Calculated properties

formula, space group, case, theory, remark, result
"W (110), bare", -, "reaction TaCl5 → TaCl4* + Cl* at a full inhibitor layer of aniline (bound by aniline → C6H6N* + ½ H2; 2.0 per nm²), less one molecule per cell,, 1.48 nm² cell, gas at 10 Pa", transition-state theory on rev-vdW-DF2//r2SCAN+rVV10, "not checked against measurements; the inhibitors move aside, over an unknown barrier; the product can fall back, so it assumes a further step that takes 1 s; with estimated vibrations", "log10 of the net rate per site in s⁻¹, ignoring competing reactions (250 °C) -0.2; log10 of the net rate per site in s⁻¹, ignoring competing reactions (400 °C) -0.1; log10 of the net rate per site in s⁻¹, ignoring competing reactions (550 °C) -0.1"
"freestanding (001)-oriented HfO2 thin film 6 cation layers thick, cut from the ferroelectric orthorhombic Pca2_1 phase", -, "polar axis c, 1×2 cell, with 2 × (OH⁻ added on the positive face and H⁺ added on the negative face), doped with 1 Ti for Hf per 52 Å² cell, dopants in the outermost cation layer at the polarization's positive face", PBEsol on r2SCAN+rVV10 geometries, not checked against measurements, solution energy (taking up rutile TiO2 and giving off monoclinic HfO2) -0.734 eV per Ti
Si22C22O33H66 model of organosilicate glass (SiCOH) with a methyl-to-silicon ratio of 1, -, "reaction Si-CH3 + NH3 → Si-NH2 + CH4 of one molecule with one Si-CH3 bond, at one 1.84 Å bond picked for a low transition state, with the attacked Si bonded to 3 O and 1 C, and the leaving C to 3 H and 1 Si at angles of 110°, 111° and 113° to the bond, in the product", r2SCAN+rVV10, the glass is a bond-switching model, distance from the attacked Si to the molecule's N 1.69 Å
In2LiRu, #225, "averaged over orientations, single crystal with fully diffuse surfaces", RPBE + a Boltzmann size-effect model, not checked against measurements; its bulk resistivity comes from a calculation that missed its lab check, square-wire resistivity at 295 K (5 nm wide) 32.0 μΩ cm; square-wire resistivity at 295 K (10 nm wide) 21.8 μΩ cm; square-wire resistivity at 295 K (20 nm wide) 16.6 μΩ cm; square-wire resistivity at 295 K (50 nm wide) 13.7 μΩ cm
elemental rhodium, #225, "freestanding 1.1-nm-thick (111)-oriented thin film, 5 atomic layers, with 8 F atoms/nm² adsorbed in an ordered layer on the top face", r2SCAN meta-GGA, -, density of states at the Fermi level (per atom of the conductor) 1.36 states/(eV atom)
InGaZnO4, P2/m, "Zn on In's site, Ga and Zn ordered in rows, charge 0, spin 1/2, on the In site with 6 O at a mean 2.19 Å, about C2h symmetry, nucleus: O with 1 Ga at 1.90 Å and 2 In at 2.16 Å, 2.82 Å from the atom with the most spin, mean of 2 alike", PBEsol on HSE06 geometries, -, isotropic ¹⁷O hyperfine coupling a 2.57 MHz; axial ¹⁷O hyperfine coupling b (A∥ = a + 2b) 0.06 MHz; quadrupole coupling eQVzz/h of ¹⁷O -2.39 MHz; net spin on the atom (in its Voronoi cell) -0.001 electrons
bare Mo(110), -, "reaction HfCp(NMe2)3 → Hf(NMe2)3* + C5H5* (HfCp(NMe2)3 = (cyclopentadienyl)tris(dimethylamido)hafnium), 1.12 nm² cell", optB88-vdW//r2SCAN+rVV10, r2SCAN+rVV10 missed its lab check on barriers; a higher saddle may lie on the way; crowded by its periodic images; the saddle covers only part of the step, activation barrier (from the adsorbed state) 0.90 eV; transition-state energy (relative to the separated reactants) -1.99 eV
Si–N bond cleavage in Si(NH2)2(OH)-NHSiH3 (a silicon nitride cluster model) by OH⁻ with N(CH3)4⁺ in aqueous solution, -, "3 further explicit waters, etchant at 1 mol/L, its parts already together, associative path", ωB97M-V/SMD//B3LYP-D4, this method missed its lab check, electronic energy of the reactant complex relative to the separated reactants -75.4 kJ/mol; electronic energy of the first transition state relative to the separated reactants (Si-O forms) -11.9 kJ/mol; electronic energy of the first intermediate relative to the separated reactants (adduct) -65.0 kJ/mol; electronic energy of the second transition state relative to the separated reactants (H transfer) -22.7 kJ/mol; electronic energy of the second intermediate relative to the separated reactants (adduct) -35.1 kJ/mol; electronic energy of the third transition state relative to the separated reactants (Si-N breaks) -28.0 kJ/mol
substitutional nitrogen impurity (N_O) in amorphous In-Ga-Zn-O of composition In:Ga:Zn = 4:2:3, -, "at an O site originally bonded to Ga at 1.82 Å, Zn at 1.97 Å, Zn at 2.02 Å, In at 2.26 Å", r2SCAN meta-GGA, "a learned potential made the glass; not checked against measurements, and a related check on crystals missed; a single hole may be bound too weakly; one site in one model", effective correlation energy U 0.40 eV
InGaZnO4 (R3m) containing 3.1×10²¹ cm⁻³ of Ti_Zn defects (25% of Zn sites), -, "crystal with Ga and Zn in separate layers, periodic array of neutral dopants, at the undoped r2SCAN lattice, no spin-orbit coupling", HSE06 on r2SCAN geometries, "not checked against measurements; one dopant per cell can't show mixed charge states; dopant states pin the Fermi level, so the carrier count is an estimate", number of free electrons per dopant 0.87
conversion of the ring species cyclo[CCH(O)CH2CHCHCH]* to cyclo[CCH(O)CHCHCHCH]* with release of H* onto Ru(10-11), -, -, harmonic transition-state theory on rev-vdW-DF2, this method missed its lab check on barriers, "log10 of the forward rate constant in s⁻¹ (200 °C) 9.8; log10 of the forward rate constant in s⁻¹ (300 °C) 10.4; log10 of the forward rate constant in s⁻¹ (400 °C) 10.8; log10 of the backward rate constant in s⁻¹ (300 °C, per site at unit coverages) 5.1"
Mo on Ru(0001) in pseudomorphic registry, -, -, r2SCAN+rVV10, this method missed its lab check on wetting, "energy per atom to add monolayer 1 from the unstrained bulk metal (negative if it wets) 0.22 eV; energy per atom to add monolayer 2 from the unstrained bulk metal 0.38 eV; energy per atom to add monolayer 3 from the unstrained bulk metal 0.45 eV; change in surface energy from the first monolayer, against the bulk metal 0.56 J/m²; binding energy per atom of the first monolayer against free atoms (positive if bound) 5.77 eV; energy per atom to bury the first monolayer under the substrate's top layer -0.28 eV"
reaction CHNH2* → NH2* + CH* on Si-terminated IrSi(011) (axes b < a < c), -, -, harmonic transition-state theory on optB88-vdW//rev-vdW-DF2, the same calculation in rev-vdW-DF2 missed its lab check on barriers, "log10 of the forward rate constant in s⁻¹ (200 °C) 9.4; log10 of the forward rate constant in s⁻¹ (300 °C) 10.1; log10 of the forward rate constant in s⁻¹ (400 °C) 10.6; log10 of the backward rate constant in s⁻¹ (300 °C, per site at unit coverages) 8.0"
isolated neutral N–Zn diatomic system, -, "lowest electronic state found, relative to the separate atoms", scalar-relativistic Hartree-Fock, not checked against measurements, interaction energy (1.5 Å apart) 3.750 eV; interaction energy (1.6 Å apart) 2.299 eV; interaction energy (1.8 Å apart) 0.980 eV; interaction energy (2 Å apart) 0.633 eV
"O⁻ formation from gaseous IrO2H by electron-induced ion-pair dissociation, leaving Ir(O)H⁺", -, -, B2GP-PLYP-D3(BJ)//ωB97X-D3(BJ), not checked against measurements, thermochemical threshold energy at 0 K 14.35 eV
gas-phase reaction Al(CH3CH(CH2)CH3)F2 → AlF2 + CH3CH(CH2)CH3, -, -, a collision-limit estimate on PBE0-D3(BJ) with Lindemann falloff, not checked against measurements, "log10 of an upper bound on the rate constant in s⁻¹ (300 °C, in 100 Pa of N2) -9.9"
hydrogen interstitial defect in amorphous In-Ga-Zn oxide of metal composition In:Ga:Zn = 2:1:2, -, "161-atom sample no. 6, Fermi level at the conduction band minimum, against ½H2", HSE06 (relaxed in HSE06), a learned potential made the glass; not checked against measurements, "formation energy at the most stable site (charge -1, counting only the hydride at -1) 0.92 eV; formation energy at the most stable site (charge -1, as a hydroxyl beside two trapped electrons) -0.26 eV"
the aqueous reaction HCl + Ga(OH)2(PH2)(H2O) → PH3 + GaCl(OH)2(H2O), -, "undissociated molecules at 1 mol/L in pure water, no explicit solvent", r2SCAN-D4/SMD//B3LYP-D4, checked against only a few measurements, Gibbs energy of reaction at 25 °C -81.9 kJ/mol
β-Ga2O3 (space group C2/m) doped with 6.3×10²⁰ cm⁻³ Sc substituting for 1.67% of the Ga, -, "periodic array of neutral dopants, site beside 6 O, at the undoped r2SCAN lattice, site symmetry m", r2SCAN meta-GGA, not checked against measurements, mean nearest-neighbor distance of Sc 2.095 Å; shortest nearest-neighbor distance of Sc 2.028 Å; longest nearest-neighbor distance of Sc 2.174 Å; displacement of Sc from the lattice site 0.05 Å; mean nearest-neighbor distance of the replaced atom in the undoped host 1.998 Å
molybdenite (moly disulfide), #194, "O replacing S complexed with a H interstitial, 2H polytype, at the measured lattice, charge +1", r2SCAN meta-GGA, -, Bader charge of Mo (mean over 3 atoms 2.5 Å from the defect's centre) 1.33 e; Bader charge of S (mean over 6 atoms 3.1 Å from the defect's centre) -0.63 e; Bader charge of S (one atom 3.2 Å from the defect's centre) -0.61 e; Bader charge of S (mean over 3 atoms 3.5 Å from the defect's centre) -0.66 e; Bader charge of Mo (one atom 4.0 Å from the defect's centre) 1.26 e; Bader charge of S (mean over 5 atoms 4.5 Å from the defect's centre) -0.61 e
a 2-atom Ta cluster on Ir(111), -, lowest flat-lying form, r2SCAN+rVV10, -, shortest Ta-Ta distance within the cluster 3.08 Å; shortest distance to a surface Ir atom 2.37 Å; net Bader charge on the cluster 2.17 e; net Hirshfeld spin moment on the cluster 0.4 μB; adhesion energy against the free cluster frozen in this shape (positive if bound) 14.26 eV
gas-phase dissociative electron attachment e⁻ + InMe → In + CH3⁻, -, -, PBE0-D3(BJ)//ωB97X-D3(BJ), not checked against measurements, thermochemical threshold energy at 0 K 2.22 eV
NiCl2(10-14), -, "reaction Ni* + pyridine(g) → Ni(py)* (py = pyridine) at a top Ni atom (originally bonded to 5 Cl), 1.44 nm² cell", r2SCAN+rVV10, not checked against measurements, reaction energy of the ligand's uptake -1.44 eV
amorphous Si3N4, -, "one Ne atom, at one cell's bottleneck, in a ring of 5 Si and 5 N atoms, centred 2.01 Å from the nearest atom of the undisturbed glass, closest contact Ne to N 2.23 Å, at the transition state", r2SCAN+rVV10, a learned potential made the glass, Bader charge of Ne -0.09 e; largest displacement of an atom of the glass 0.26 Å; strain energy of the glass 0.67 eV
atomic Si adsorbate/CoAl(110) (mixed Al/Co termination), -, -, optB88-vdW//rev-vdW-DF2, the same calculation in rev-vdW-DF2 missed its lab check, formation energy (against SiH4(g) and H2(g)) -0.63 eV
bare GaN(10-10), -, "ordered monolayer of the thiol C8H18S (R-SH → RS* + H*, R = octyl, H* on a surface anion), 4.06 molecules per nm², 2 per cell", BEEF-vdW on rev-vdW-DF2 geometries, this kind of calculation missed its lab check; such changes were mostly too negative, "change in work function on coating (the step in the vacuum level, with no band bending) -0.75 eV"
MnP-type nickel monosilicide, -, "Ni-vacancy-assisted migration of Ni-site Mn, path: the lowest for long-range travel", RPBE, not checked against measurements, migration barrier 2.22 eV
parallel bilayer InSe sliding from the AbbA BccB to the AbbA CaaC configuration, -, "at +4% biaxial strain, sites lettered from the bottom, anions in capitals", optB86b-vdW, not checked against measurements; sensitive to the choice of valence shells, energy of a shear domain wall (Frenkel-Kontorova model) 0.687 eV/nm; energy of a tensile domain wall (Frenkel-Kontorova model) 1.076 eV/nm; width of a tensile domain wall (Frenkel-Kontorova model) 4.53 nm
C substituting for Si close to the interface of SiO2 with the polar 4H-SiC surfaces, -, "1.4 Å into the 4H-SiC from interface 2, the C face, (000-1), of 4H-SiC against SiO2, at a site bonded to 4 C", TASK, one site in one model; one charge is only metastable; the same calculation in HSE06 missed its lab check, transition level above valence band of 4H-SiC (+1/0) -0.32 eV; transition level above valence band of 4H-SiC (0/-1) 3.20 eV
diamond (carbon), -, "O substitutional complexed with a lattice vacancy, charge -2, spin 1, about Cs symmetry, nucleus: C with 3 C at 1.49 to 1.50 Å, 2.69 Å from the atom with the most spin, mean of 2 alike", HSE06 hybrid DFT, -, isotropic ¹³C hyperfine coupling a 138 MHz; axial ¹³C hyperfine coupling b (A∥ = a + 2b) 26.8 MHz; net spin on the atom (in its Voronoi cell) 0.506 electrons; net s spin on the atom (in its PAW sphere) 0.046 electrons; net p spin on the atom (in its PAW sphere) 0.296 electrons
Sc(CH3NC(CH3)NCH2) adsorbed on Sc/Si-terminated ScSi(010) (axes c < a < b), -, -, rev-vdW-DF2, -, net Bader charge on the adsorbate -0.43 e; work function change on adsorption (one adsorbate per 1.16 nm²) -0.17 eV; highest harmonic wavenumber of the adsorbate 3060 cm-1
C substituting for one Si atom in the outermost atomic layer of Si-terminated NiSi2(111), -, C relaxes off the site, BEEF-vdW on rescaled rev-vdW-DF2 geometries, "the same calculation in rev-vdW-DF2 missed its lab check on pure metals; reference state: a whole plane shifted sideways, so it may depend on the slab's size", "segregation energy (from the like site 4.6 Å deep, negative if this site is favored) -0.59 eV"